DFT results

When rhombohedral Te3S9 [R3] is calculated with DFT-r2SCAN, the electronic part of the relative permittivity at the r²SCAN level is 5.88. We ran DFT-r2SCAN on marcasite ruthenium diphosphide and found that its electronic part of the relative permittivity at the r²SCAN level is 17.41.